{"compound": "cubic RhFe4Nb", "space_group": "F-43m, cubic", "system": "spin arrangement: tetrahedral", "method": "WC", "net spin moment [Bohr magnetons per atom]": 0.00}
{"compound": "tetragonal CrHf4N4", "space_group": "I4/m, tetragonal", "method": "BEEF-vdW", "net spin moment [Bohr magnetons per atom]": 0.02}
{"compound": "cubic CoRh7", "space_group": "Fm-3m, cubic", "method": "optB86b-vdW", "remark": "not the ground state", "net spin moment [Bohr magnetons per atom]": 0.39}
{"compound": "cubic NiIr7", "space_group": "Fm-3m, cubic", "method": "r2SCAN meta-GGA", "net spin moment [Bohr magnetons per atom]": 0.32}